HfPd$_{2}$Au$_{4}$ (space group C2/m) by r2SCAN → interband ε$_{2}$ averaged over 800–2500 nm 38
Ca$_{4}$PtGe$_{3}$ (space group Pmm2) by r2SCAN → interband ε$_{2}$ averaged over 800–2500 nm 15
Zr$_{2}$CuAl$_{4}$ (space group Cmcm) by r2SCAN → interband ε$_{2}$ averaged over 800–2500 nm 35
Ti$_{5}$GeSb$_{3}$ (space group P6$_{3}$/mcm) by r2SCAN → interband ε$_{2}$ averaged over 800–2500 nm 43
ScRhPd2 (space group P4/mmm) by r2SCAN → interband ε$_{2}$ averaged over 800–2500 nm 33
Zr$_{4}$MnRu$_{3}$ (space group P4/mmm) by r2SCAN → interband ε$_{2}$ averaged over 800–2500 nm 38
ThB2C (space group R-3m) by r2SCAN → interband ε$_{2}$ averaged over 800–2500 nm 16
Eu$_{2}$AgSi$_{3}$ (space group Fddd) by r2SCAN → interband ε$_{2}$ averaged over 800–2500 nm 18
Mg2Co (space group I4/mcm) by r2SCAN → interband ε$_{2}$ averaged over 800–2500 nm 27
ScHf$_{2}$Zn$_{2}$ (space group Cmcm) by r2SCAN → interband ε$_{2}$ averaged over 800–2500 nm 35
Ba$_{3}$La$_{3}$YSe$_{8}$ (space group R-3m) by r2SCAN+rVV10 → interband ε$_{2}$ averaged over 800–2500 nm 1.5
La$_{3}$Ni$_{2}$Ir$_{7}$ (space group R-3m) by r2SCAN → interband ε$_{2}$ averaged over 800–2500 nm 56